compound	case	method	remark	net Cu growth per cycle (100 °C) [atoms/nm²]
thermal ALD of Cu on Cu(111) from Cu(hfac)2, then CH3CH(CH3)OH	doses: 10 Pa for 2 s then 100 Pa for 10 s, with 5 s purges, hfac: hexafluoroacetylacetonate	a mean-field microkinetic model on optB88-vdW//rev-vdW-DF2 (worse than guessing on published processes)	this model missed its lab check; the precursor already loosens a ligand as it lands; the model has no sink for the precursor's carbon, so any that stays limits growth; no growth of Cu; that may be false, as this functional puts deposition too far uphill	0.00